First-principles data

- IrGeP in Pmn2<sub>1</sub>, orthorhombic, at 300 K: r2SCAN κ<sub>ph</sub> ∥ a 27 W/(m·K), lattice thermal conductivity along the b axis 25 W/(m·K), κ<sub>ph</sub> ∥ c 29 W/(m·K)
- orthorhombic ZnSb in Pbca, at 300 K: r2SCAN κ<sub>ph</sub> ∥ a 2.2 W/(m·K), lattice thermal conductivity along the b axis 2.8 W/(m·K), κ<sub>ph</sub> ∥ c 2.7 W/(m·K); vs measured: thermal conductivity 0.03 W/(cm K) (298 K, conductivity 556 S/cm)